DFT results

Ta$_{2}$Nb$_{2}$CN$_{2}$ in I$\bar{4}$m2, 1 + 1 superlattice / rSCAN / density of states within about 0.4 eV of the Fermi level: 0.413 states/eV per atom